DFT results

crystal; space group; system; method; result
Ba6SSe5; C2/m; -; HSE; "computed widest gap near the Fermi level 2.855 eV; computed gap between filled and empty levels 2.855 eV"
LaRhIn2; Cmcm; Co replacing Rh, substituted fraction x = 1/8; GGA-PBEsol; density of states within about 0.4 eV of the Fermi level 0.484 states/eV per atom